Simulation summary

* ordered In1.75Ga0.25O3 in C2/c: r²SCAN ratio of bulk to shear moduli (K/G) 2.55, longitudinal elastic wave velocity (vl) 6.13 km/s, transverse elastic wave velocity vt 3.11 km/s, Debye velocity 3.49 km/s, TD 445 K, κL,min 1.3 W/m·K
* Ca14Zn4Al12O35 in F23: r²SCAN ratio of bulk to shear moduli (K/G) 2.23, longitudinal elastic wave velocity (vl) 7.44 km/s, transverse elastic wave velocity vt 3.94 km/s, Debye velocity 4.40 km/s, TD 563 K, κL,min 1.6 W/m·K
* C26H32N4O8Zn in P-1: r²SCAN+rVV10 ratio of bulk to shear moduli (K/G) 2.33, longitudinal elastic wave velocity (vl) 4.27 km/s, transverse elastic wave velocity vt 2.23 km/s, Debye velocity 2.49 km/s, TD 362 K, κL,min 1.2 W/m·K
* Au2 Ga4 Mg3 in C2/m: r²SCAN (remark: metallic, and in good metals electrons carry most of the heat) ratio of bulk to shear moduli (K/G) 3.44, longitudinal elastic wave velocity (vl) 3.66 km/s, transverse elastic wave velocity vt 1.68 km/s, Debye velocity 1.89 km/s, TD 213 K, κL,min 0.56 W/m·K
* Ni2 Rh1 S4 in P-1: r²SCAN (remark: metallic, and in good metals electrons carry most of the heat) ratio of bulk to shear moduli (K/G) 1.90, longitudinal elastic wave velocity (vl) 5.71 km/s, transverse elastic wave velocity vt 3.17 km/s, Debye velocity 3.53 km/s, TD 424 K, κL,min 1.1 W/m·K
* MgZnSe2 in Pmn21: r²SCAN+rVV10 ratio of bulk to shear moduli (K/G) 2.71, longitudinal elastic wave velocity (vl) 4.52 km/s, transverse elastic wave velocity vt 2.25 km/s, Debye velocity 2.52 km/s, TD 260 K, κL,min 0.60 W/m·K
* Hf1 Mo3 in Immm: r²SCAN (remark: metallic, and in good metals electrons carry most of the heat) ratio of bulk to shear moduli (K/G) 2.55, longitudinal elastic wave velocity (vl) 5.32 km/s, transverse elastic wave velocity vt 2.70 km/s, Debye velocity 3.02 km/s, TD 352 K, κL,min 0.91 W/m·K
* BaCaPt2Zn2 in P-3m1: r²SCAN (remark: metallic, and in good metals electrons carry most of the heat) ratio of bulk to shear moduli (K/G) 2.73, longitudinal elastic wave velocity (vl) 3.40 km/s, transverse elastic wave velocity vt 1.69 km/s, Debye velocity 1.89 km/s, TD 198 K, κL,min 0.46 W/m·K
* Mg14 Zn1 Zr1 in P-6m2: r²SCAN (remark: metallic, and in good metals electrons carry most of the heat) ratio of bulk to shear moduli (K/G) 1.96, longitudinal elastic wave velocity (vl) 5.63 km/s, transverse elastic wave velocity vt 3.10 km/s, Debye velocity 3.46 km/s, TD 368 K, κL,min 0.84 W/m·K
* YCrF5 in P21/c: r²SCAN+U ratio of bulk to shear moduli (K/G) 1.63, longitudinal elastic wave velocity (vl) 3.77 km/s, transverse elastic wave velocity vt 2.19 km/s, Debye velocity 2.43 km/s, TD 281 K, κL,min 0.68 W/m·K
* Sb3 Sr1 in C2/m: r²SCAN+rVV10 ratio of bulk to shear moduli (K/G) 1.67, longitudinal elastic wave velocity (vl) 3.21 km/s, transverse elastic wave velocity vt 1.85 km/s, Debye velocity 2.06 km/s, TD 193 K, κL,min 0.38 W/m·K
* Ba1 O8 Sn1 V2 in C2/m: r²SCAN ratio of bulk to shear moduli (K/G) 1.77, longitudinal elastic wave velocity (vl) 4.65 km/s, transverse elastic wave velocity vt 2.64 km/s, Debye velocity 2.94 km/s, TD 348 K, κL,min 0.88 W/m·K